DFT results

Task: estimate the r²SCAN result for Ga2Ba3O6 in I4/mmm.
Answer: crystallographic density Dx 6.33 g/cm³, energy above the lowest-energy combination of other phases 80 meV per atom and crystal binding energy relative to isolated atoms 5.16 eV/atom

Task: estimate the r²SCAN result for Pt2Si3 in P63/mmc.
Answer: crystallographic density Dx 9.91 g/cm³, energy above the lowest-energy combination of other phases 17 meV per atom, crystal binding energy relative to isolated atoms 5.61 eV/atom and density of states at the Fermi energy 0.24 per eV per atom

Q: What does r2SCAN+rVV10 give for Pd2Ca3 in I4/mmm?
A: The crystallographic density Dx is 4.38 g/cm³, the energy above the lowest-energy combination of other phases is 63 meV per atom, the crystal binding energy relative to isolated atoms is 3.64 eV/atom and the density of states at the Fermi energy is 0.39 per eV per atom.

Task: estimate the r²SCAN result for NbTi2C3 in Immm.
Answer: crystallographic density Dx 5.91 g/cm³, energy above the lowest-energy combination of other phases -4 meV per atom, crystal binding energy relative to isolated atoms 7.34 eV/atom and density of states at the Fermi energy 0.27 per eV per atom

Experiment gives MnB4 (monoclinic) a density of 4.45 g/cm³ (theoretical density from lattice).
Task: estimate the r²SCAN result for MnB4 in Pnnm.
Answer: crystallographic density Dx 4.52 g/cm³, energy above the lowest-energy combination of other phases -31 meV per atom, crystal binding energy relative to isolated atoms 5.81 eV/atom and density of states at the Fermi energy 0.05 per eV per atom

Task: estimate the GGA-PBEsol result for η-Zn3Zr3O.
Answer: crystallographic density Dx 7.50 g/cm³, energy above the lowest-energy combination of other phases -18 meV per atom and density of states at the Fermi energy 0.74 per eV per atom

Task: estimate the r²SCAN result for Fe21W2B6 in Fm-3m.
Answer: crystallographic density Dx 8.81 g/cm³, energy above the lowest-energy combination of other phases 53 meV per atom, crystal binding energy relative to isolated atoms 5.32 eV/atom and density of states at the Fermi energy 0.43 per eV per atom

Q: What does r²SCAN give for ordered MgSe0.2S0.8 in R-3m?
A: The crystallographic density Dx is 3.01 g/cm³, the energy above the lowest-energy combination of other phases is 11 meV per atom and the crystal binding energy relative to isolated atoms is 3.92 eV/atom.